Computed values

## Ag3O (space group P21/m)
r²SCAN results
Drude plasma energy ħΩ_p: 3.30 eV
rms Fermi velocity ⟨v_F²⟩^(1/2): 6.94 ×10⁵ m/s
figure of merit ρ_0λ: 31.6 ×10⁻¹⁶ Ω m²
minimum unscreened plasma frequency: 2.03 eV
max. plasma freq.: 4.75 eV
ρλ product along the best axis: 15.2 ×10⁻¹⁶ Ω m²

## CrNi14Sb (space group P4/mmm)
r²SCAN results
formation energy from the elements: 0.01 eV/atom

## silicon dioxide (SiO2) (space group C2/c)
r²SCAN shifted to the HSE06 gap results
refractive index n (λ → ∞): 1.39
optical permittivity ε_opt: 1.93
refractive index at a wavelength of 589 nm: 1.39
long-wavelength birefringence: 0.002
Δn at 589 nm: 0.002
Abbe no.: 87
experiment: SiO2 (amorphous): electronic permittivity = 2.098 (extrapolated from visible refractive index, refractive index dispersion); SiO2 (amorphous, fused quartz): refractive index = 1.46 (visible); SiO2 (quartz (amethyst), P3121): size of the birefringence = 0.009 (single crystal)

## TiNb2O7 (space group P1)
r²SCAN results
shear modulus G: 66.8 GPa
E: 177 GPa
Poisson's ratio: 0.32
D_calc: 4.30 g/cm³
bulk modulus B: 167 GPa
universal anisotropy: 0.66
experiment: TiNb2O7 (monoclinic, C2/m): density = 4.34 g/cm³

## Ni2RhTe4 (space group Imma)
r²SCAN results
N(E_F): 0.52 per eV per atom

## CrPd5Zn2 (space group Pbam)
r²SCAN results
d_NN(Cr–Pd): 2.52 angstrom
d_NN(Pd–Zn): 2.61 angstrom

## Nd3Tl5 (space group Cmcm)
r²SCAN results
Tl–Tl nearest-neighbor distance: 3.13 angstrom
d_NN(Nd–Tl): 3.17 angstrom

## PbCu2(AsO4)(OH)3·2H2O (space group P21/c)
r²SCAN+rVV10 results
m_h* at 26° from [10−1]: 16 m_0

## Rb3Mg2PuBr9 (space group P-3m1)
r²SCAN+rVV10 results
Pu magnetic moment: 5.48 μ_B

## SrBe2N2 (space group I4/mcm)
r²SCAN results
modulus of the beryllium nuclear quadrupole coupling e²Qq/h: 1.59 MHz
highest nuclear quadrupole resonance frequency of beryllium: 0.796 MHz
zz component of the N electric-field-gradient tensor in its principal axis system: 3.11 ×10²¹ V/m²
nitrogen electric field gradient (EFG) asymmetry parameter: 0.39
modulus of the nitrogen nuclear quadrupole coupling e²Qq/h: 1.54 MHz
highest nuclear quadrupole resonance frequency of nitrogen: 1.30 MHz

## K2ThSnTe4 (space group P2/m)
r²SCAN+rVV10 results
C11: 60.1 GPa
C12: 16.4 GPa
C13: 20.2 GPa
C22: 57.8 GPa
C23: 18.9 GPa
C33: 39.6 GPa

## AgZnPdF6 (space group C2/c)
r²SCAN results
∂E_g/∂p: -72.9 meV/GPa
calculated band gap volume deformation potential: 3.26 eV
calculated hydrostatic deformation potential of the lowest direct gap (dE/d ln V): 3.18 eV
slope of ln(magnetic moment) vs. ln(volume): -0.61
bulk modulus B: 44.7 GPa

## La2Rh7 (space group R-3m)
r²SCAN results
imaginary part of the interband dielectric function at 0.5 eV: 106
imaginary part of the interband dielectric function at 0.75 eV: 63
imaginary part of the interband dielectric function at 1 eV: 44
imaginary part of the interband dielectric function at 1.25 eV: 44
imaginary part of the interband dielectric function at 1.5 eV: 42
imaginary part of the interband dielectric function at 2 eV: 26

## η-carbide Nb4Ni2C
r²SCAN results
average volume per atom: 14.2 Å³ per atom

## RbBiCu2F8 (space group I422)
r²SCAN results
formation energy from the elements: -2.29 eV/atom

## ScHf3Rh4 (space group Pmmm)
r²SCAN results
optical reflectivity R at 450 nm: 31 %
optical reflectivity R at 550 nm: 37 %
optical reflectivity R at 633 nm: 55 %
optical reflectivity R at 650 nm: 57 %